{"compound": "Al3GaSe6", "space_group": "R3", "method": "r2SCAN", "mean electron effective mass [m_e]": 0.11}
{"compound": "hafnium zirconium titanium selenide Hf2ZrTiSe8", "space_group": "I-42m", "method": "TASK", "remark": "doubtful", "mean electron effective mass [m_e]": 1.96}
{"compound": "Ca2ZrSnO6", "space_group": "I4/m", "method": "r2SCAN", "mean electron effective mass [m_e]": 0.59}
{"compound": "Mg2Cd2S3Se", "space_group": "Cmmm", "system": "(010) in-plane biaxial strain of -1%", "method": "PBE", "remark": "without LO-TO splitting", "highest zone-center phonon frequency [cm-1]": 294}